According to DFT-r2SCAN, FeNiP (space group P-62m) has a mean atoms-in-molecules (AIM) basin volume for Fe of 9.5 Å^3, a mean atoms-in-molecules (AIM) basin volume for Ni of 10.2 Å^3 and a mean atoms-in-molecules (AIM) basin volume for P of 13.2 Å^3.
At the DFT-r2SCAN level, O5Tc2 (space group C2/c) shows a mean atoms-in-molecules (AIM) basin volume for Tc of 9.7 Å^3 and a mean atoms-in-molecules (AIM) basin volume for O of 11.5 Å^3.
According to DFT-r2SCAN, BrO4TbW (space group P-1) has a mean atoms-in-molecules (AIM) basin volume for Tb of 14.4 Å^3, a mean atoms-in-molecules (AIM) basin volume for W of 11.1 Å^3, a mean atoms-in-molecules (AIM) basin volume for O of 16.0 Å^3 and a mean atoms-in-molecules (AIM) basin volume for Br of 35.7 Å^3.
At the DFT-r2SCAN level, CN2Pm2S2 (space group C2/m) shows a mean atoms-in-molecules (AIM) basin volume for Pm of 17.9 Å^3, a mean atoms-in-molecules (AIM) basin volume for C of 5.5 Å^3, a mean atoms-in-molecules (AIM) basin volume for N of 15.5 Å^3 and a mean atoms-in-molecules (AIM) basin volume for S of 29.6 Å^3.
At the DFT-r2SCAN level, HfNbTi6 (space group Amm2) shows a mean atoms-in-molecules (AIM) basin volume for Hf of 22.7 Å^3, a mean atoms-in-molecules (AIM) basin volume for Ti of 15.6 Å^3 and a mean atoms-in-molecules (AIM) basin volume for Nb of 27.9 Å^3.
At the r2SCAN+rVV10 level, La2OSb (space group P4/nmm) shows a mean atoms-in-molecules (AIM) basin volume for La of 22.7 Å^3, a mean atoms-in-molecules (AIM) basin volume for Sb of 44.6 Å^3 and a mean atoms-in-molecules (AIM) basin volume for O of 12.6 Å^3.
At the r2SCAN+rVV10 level, C13H10FNO (space group P-1) shows a mean atoms-in-molecules (AIM) basin volume for C of 10.0 Å^3, a mean atoms-in-molecules (AIM) basin volume for H of 5.7 Å^3, a mean atoms-in-molecules (AIM) basin volume for O of 17.9 Å^3, a mean atoms-in-molecules (AIM) basin volume for N of 13.7 Å^3 and a mean atoms-in-molecules (AIM) basin volume for F of 15.6 Å^3.
According to DFT-r2SCAN, FLaTe (space group P63/mmc) has a mean atoms-in-molecules (AIM) basin volume for La of 20.7 Å^3, a mean atoms-in-molecules (AIM) basin volume for Te of 39.7 Å^3 and a mean atoms-in-molecules (AIM) basin volume for F of 12.6 Å^3.
According to DFT-r2SCAN, Na8O18Si6Sn (space group R-3m) has a mean atoms-in-molecules (AIM) basin volume for Na of 8.2 Å^3, a mean atoms-in-molecules (AIM) basin volume for Sn of 9.7 Å^3, a mean atoms-in-molecules (AIM) basin volume for Si of 2.8 Å^3 and a mean atoms-in-molecules (AIM) basin volume for O of 16.8 Å^3.
At the DFT-r2SCAN level, CoHf6Si2 (space group P-62m) shows a mean atoms-in-molecules (AIM) basin volume for Hf of 16.5 Å^3, a mean atoms-in-molecules (AIM) basin volume for Co of 19.7 Å^3 and a mean atoms-in-molecules (AIM) basin volume for Si of 23.5 Å^3.
According to DFT-r2SCAN, YRh2Sn (space group P4/mmm) has a mean atoms-in-molecules (AIM) basin volume for Y of 13.2 Å^3, a mean atoms-in-molecules (AIM) basin volume for Rh of 20.1 Å^3 and a mean atoms-in-molecules (AIM) basin volume for Sn of 19.0 Å^3.
According to DFT-r2SCAN, CsF4 (space group P21/c) has a mean atoms-in-molecules (AIM) basin volume for Cs of 36.0 Å^3 and a mean atoms-in-molecules (AIM) basin volume for F of 15.2 Å^3.
According to DFT-r2SCAN, O2Sc2Se (space group Fddd) has a mean atoms-in-molecules (AIM) basin volume for Sc of 9.3 Å^3, a mean atoms-in-molecules (AIM) basin volume for O of 12.6 Å^3 and a mean atoms-in-molecules (AIM) basin volume for Se of 28.8 Å^3.
At the DFT-r2SCAN level, BiF8K3 (space group C2/c) shows a mean atoms-in-molecules (AIM) basin volume for K of 19.5 Å^3, a mean atoms-in-molecules (AIM) basin volume for Bi of 10.8 Å^3 and a mean atoms-in-molecules (AIM) basin volume for F of 15.4 Å^3.
According to DFT-r2SCAN, Al2CrNi9 (space group P4/mmm) has a mean atoms-in-molecules (AIM) basin volume for Cr of 9.6 Å^3, a mean atoms-in-molecules (AIM) basin volume for Ni of 12.4 Å^3 and a mean atoms-in-molecules (AIM) basin volume for Al of 5.0 Å^3.
At the DFT-r2SCAN level, Ta5NbC6 (space group C2/m) shows a mean atoms-in-molecules (AIM) basin volume for Ta of 10.7 Å^3, a mean atoms-in-molecules (AIM) basin volume for Nb of 10.9 Å^3 and a mean atoms-in-molecules (AIM) basin volume for C of 11.6 Å^3.
At the r2SCAN+rVV10 level, C16H13Cl2FN2OS (space group P-1) shows a mean atoms-in-molecules (AIM) basin volume for C of 9.5 Å^3, a mean atoms-in-molecules (AIM) basin volume for H of 6.5 Å^3, a mean atoms-in-molecules (AIM) basin volume for O of 18.9 Å^3, a mean atoms-in-molecules (AIM) basin volume for N of 11.8 Å^3, a mean atoms-in-molecules (AIM) basin volume for S of 24.7 Å^3 and a mean atoms-in-molecules (AIM) basin volume for Cl of 28.7 Å^3.
According to DFT-r2SCAN, CuLaRh (space group P-6m2) has a mean atoms-in-molecules (AIM) basin volume for La of 21.6 Å^3, a mean atoms-in-molecules (AIM) basin volume for Rh of 23.9 Å^3 and a mean atoms-in-molecules (AIM) basin volume for Cu of 17.3 Å^3.
At the DFT-r2SCAN level, GaO11V3Zn2 (space group P-1) shows a mean atoms-in-molecules (AIM) basin volume for Zn of 9.8 Å^3, a mean atoms-in-molecules (AIM) basin volume for Ga of 7.0 Å^3, a mean atoms-in-molecules (AIM) basin volume for V of 7.2 Å^3 and a mean atoms-in-molecules (AIM) basin volume for O of 14.2 Å^3.
At the DFT-r2SCAN level, Ag2EuS4Sn (space group I222) shows a mean atoms-in-molecules (AIM) basin volume for Ag of 20.9 Å^3, a mean atoms-in-molecules (AIM) basin volume for Eu of 21.7 Å^3, a mean atoms-in-molecules (AIM) basin volume for Sn of 17.0 Å^3 and a mean atoms-in-molecules (AIM) basin volume for S of 27.1 Å^3.
At the r2SCAN+rVV10 level, NaS4SbTl2 (space group Pmn21) shows a mean atoms-in-molecules (AIM) basin volume for Na of 10.5 Å^3, a mean atoms-in-molecules (AIM) basin volume for Tl of 32.4 Å^3, a mean atoms-in-molecules (AIM) basin volume for Sb of 19.2 Å^3 and a mean atoms-in-molecules (AIM) basin volume for S of 35.3 Å^3.
According to r2SCAN+U, KMn8O16 (space group P-1) has a mean atoms-in-molecules (AIM) basin volume for K of 19.2 Å^3, a mean atoms-in-molecules (AIM) basin volume for Mn of 6.8 Å^3 and a mean atoms-in-molecules (AIM) basin volume for O of 12.2 Å^3.
At the DFT-r2SCAN level, B6LaNi12 (space group Cmc21) shows a mean atoms-in-molecules (AIM) basin volume for La of 19.6 Å^3, a mean atoms-in-molecules (AIM) basin volume for Ni of 10.5 Å^3 and a mean atoms-in-molecules (AIM) basin volume for B of 7.8 Å^3.
According to r2SCAN+rVV10, Cl8CsGa2Tl (space group R-3) has a mean atoms-in-molecules (AIM) basin volume for Cs of 37.4 Å^3, a mean atoms-in-molecules (AIM) basin volume for Tl of 33.3 Å^3, a mean atoms-in-molecules (AIM) basin volume for Ga of 11.0 Å^3 and a mean atoms-in-molecules (AIM) basin volume for Cl of 33.7 Å^3.